First-principles data

ordered In0.5Al0.5P (P-4m2), lithium-on-indium substitution, best-case growth conditions for incorporation, μ_Li = -1.19 eV and μ_In = -0.64 eV with the elemental standard states as zero by r2SCAN with HSE06 band edges + a polaron self-interaction correction (remark: not checked against measurements) => formation energy in the -1 charge state with the Fermi level at the valence band maximum 3.02 eV